Calculated properties

PBEsol ΔSCF on r2SCAN+rVV10 geometries predicts that a surface Zn atom (bonded to 4 O, and to F of the adsorbate; 1.2 Å below the adsorbate-free surface's top heavy atom) beside intact adsorbed BF3 on hydroxylated wurtzite ZnO(0001), with 5.6 bridging OH per nm² (coverage 0.92 per nm²) (remark: its lab check passed, but had no case like this; the slab has an unscreened polarization field; the slab's own field lowers the top's lines by roughly 0.2 eV against the substrate's; its calibration, in a metal, may not carry over; a bond of the surface opens) has a Zn 2p3/2 binding energy (referenced to the vacuum level of the adsorbate-free surface, calibrated to one measured line) of 1024.48 eV.